Simulation summary

Task: estimate the r²SCAN result for In at the Σ13 (510) symmetric tilt grain boundary about [001] in bcc Mo (solute on the roomiest Mo site, 0.76 nm² of boundary per solute atom) (remark: this method missed its lab check).
Answer: segregation energy ΔE_seg from a bulk Mo substitutional site (negative if bound) -1.31 eV